S [P2₁/c, monoclinic], (010) biaxial strain, ε_∥ = +2%, ε_⊥ = 0 by rev-vdW-DF2 → calculated lowest direct band-gap energy E_dir 2.169 eV
C₃H₃BrN₂O₃ [P2₁/m, monoclinic], -0.5% isotropic strain within the (100) plane by r2SCAN+D3(BJ) (remark: doubtful) → hole eff. mass (directional harmonic avg.) 2.827 m_0
spinel Ge₂SiN₄, -2.25% isotropic strain within the (001) plane by DFT-PBEsol (remark: without LO-TO splitting) → ω_max(Γ) 893 cm-1
C₁₂H₈AgN₅O₃ [C2, monoclinic], at a pressure of 3 GPa by HSE06+D3 → maximum distance from Ag to its first-shell neighbors 2.213 Å, volumetric strain -13.84 %
Ag₁₂Sn₂BiPb [I4/mmm, tetragonal] by DFT (r2SCAN) → calculated density 10.35 g cm⁻³, mean nearest-neighbor separation 2.962 Å, lattice parameter a 6.111 Å, c 16.73 Å, average of the 12 shortest interatomic distances from the Pb site 3.060 Å
ZnAuAlTe₄ [I-4, tetragonal] by DFT (r2SCAN) → calculated density 6.281 g cm⁻³, mean nearest-neighbor separation 2.645 Å, lattice parameter a 5.948 Å, c 11.95 Å, average of the 4 shortest interatomic distances from the Au site 2.692 Å
TaNbTi4Mo2 [P-4m2] by DFT-PBEsol → atomic volume 16.2 Å³/atom
Mn₆IrCo [P4/mmm, tetragonal] by DFT (r2SCAN) → atomic volume 10.9 Å³/atom